DFT results

## fluorinated monoclinic HfO2(-111), with 18.3 F per nm², then modified (O replaced by 2 F: 2.3 per nm²), recoil ejection of HfF4 from the surface, recoil of 10.42 eV along the outward normal given to the entire HfF4 group with the ligands it shares with neighbours, 3 Hf–F and 2 F–Hf surface bonds, Hf 1.52 Å beneath the top atom, cell area 1.31 nm², 0 K, one trajectory
r2SCAN molecular dynamics results
remark: may be off, as the trajectory didn't conserve energy well
HfF4 kinetic energy perpendicular to the surface at 286.74 fs: 0.30 eV
HfF4 kinetic energy perpendicular to the surface at 398.74 fs: 0.27 eV
HfF4 kinetic energy perpendicular to the surface at 436.27 fs: 0.35 eV